{"formula": "β-TeO2", "sg": "Pbca", "observed": "formation enthalpy = -77.1 kcal/mol (tellurite)", "xc": "r2SCAN", "formation energy from the elements [eV per atom]": -1.02}
{"formula": "Be3Sn2P4Se", "sg": "I-4m2", "xc": "DD-r2SCANH with spin-orbit coupling", "calculated VBM–CBM gap [eV]": 1.92}